Simulation summary

crystal	space group	system	functional	remark	result
tetragonal AlY2ScN4	P-42m	-	DFT (PBE)	-	E_f -1.32 eV atom⁻¹
Mg6S4SeTe	P3m1	-	DFT (PBE)	-	E_f -1.33 eV atom⁻¹
monoclinic SnHfCa2O6	C2/m	-	r2SCAN meta-GGA	-	theoretical electronic band gap 4.84 eV
orthorhombic In2NAs	Pmn2_1	-	PBE+D3(BJ)	without LO-TO splitting	highest Γ-point phonon frequency 469 1/cm
orthorhombic Ge3Si11	Imm2	at 3 GPa	DFT (PBE)	-	mh* (harmonic average over directions) 0.199 m₀
tetragonal ordered Cd0.8Hg0.2Se	I-4	-	DFT (PBEsol)	-	E_f -0.49 eV atom⁻¹
cubic ZnSO4	F-43m	-	MACE-MPA-0+D3(BJ) (machine-learned potential)	-	Hill shear modulus 9.34 GPa; E_Hill 26.76 GPa; elastic tensor component C11 73.56 GPa; elastic tensor component C12 63.35 GPa; elastic tensor component C44 13.97 GPa; Poisson's ratio (Hill) 0.433
orthorhombic GaAlS2Te	Imm2	-	r2SCAN meta-GGA	-	ρ 3.709 g/cm3; nearest-neighbor distance averaged over all atoms 2.344 Å; lattice parameter along the a axis 7.106 Å; unit-cell parameter b 7.130 Å; c 10.19 Å; avg. NN distance at the Al site (4 neighbors) 2.364 Å
CrZrCN	R3m	-1% biaxial strain in the (0001) plane	SevenNet-0 (machine-learned potential)	not the ground state	strain energy 2.579 meV/atom; average in-plane stress (σxx + σyy)/2 (tensile > 0) -3.857 GPa
rock-salt VC	-	-	DFT (PBEsol)	-	bulk modulus B0 330 GPa
orthorhombic Ga4PAs2Sb	Pmm2	-	PET-OMat-S (machine-learned potential)	without LO-TO splitting	highest Γ-point phonon frequency 332 1/cm
monoclinic Al2In6N7Sb	Cm	-	r2SCAN meta-GGA	doubtful: it includes the strain energy of another functional's geometry	E_f -0.17 eV atom⁻¹
rock-salt LiCl	Fm-3m	+2% biaxial strain in the (001) plane	PBE+D3(BJ)	-	strain energy 2.094 meV/atom; average in-plane stress (σxx + σyy)/2 (tensile > 0) 1.416 GPa
SnSi3S8	C2	+5.4% shear strain between [010] and [001]	revPBE+D3(BJ)	doubtful: it relaxed to a cell whose proportions differ from the given one's by over 8%	mh* (harmonic average over directions) 0.649 m₀; strain energy 7.626 meV/atom; shearing stress (τ) 2.079 GPa
rhombohedral SbInNi2O6	R3	+1% biaxial strain in the (0001) plane	SevenNet-l3i5 (machine-learned potential)	-	strain energy 2.013 meV/atom; average in-plane stress (σxx + σyy)/2 (tensile > 0) 2.792 GPa
BiNbO4	P-4m2	-	r2SCAN meta-GGA	-	softest optical mode frequency at q = 0 (negative if unstable) -218.4 1/cm
HfGeO4	P-4m2	-	PBE0	-	theoretical direct band gap 3.187 eV
MgHfAs2	R-3m	-	DFT (PBE)	-	DOS near EF (about ±0.2 eV) 0.186 states/eV per atom; mean Fermi velocity ⟨vF⟩ 5.724 10⁵ m/s
tetragonal InYN2	P4/nmm	-0.75% biaxial strain in the (001) plane	DFT (PBE)	-	softest optical mode frequency at q = 0 (negative if unstable) 94.37 1/cm
monoclinic ordered Si0.5Ge0.5	C2/c	at 2 GPa	HSE06@PBE	-	theoretical direct band gap 1.202 eV
orthorhombic ordered W0.75Mo0.25Se2	Imm2	+0.8% biaxial strain in the (010) plane	GFN1-xTB (tight binding)	-	strain energy 1.440 meV/atom; average in-plane stress (σxx + σyy)/2 (tensile > 0) 1.473 GPa
hexagonal Ru3ZrB2	P6/mmm	-	SevenNet-l3i5 (machine-learned potential)	-	bulk modulus B0 255 GPa
tetragonal ZrHfSr2O6	I4/m	-	r2SCAN meta-GGA	doubtful: it includes the strain energy of another functional's geometry	E_f -3.62 eV atom⁻¹
trigonal Ga5In3Te3Se5	P3m1	+1.5% biaxial strain in the (0001) plane	PBE+D3(BJ)	-	out-of-plane strain normal to (0001) -1.190 %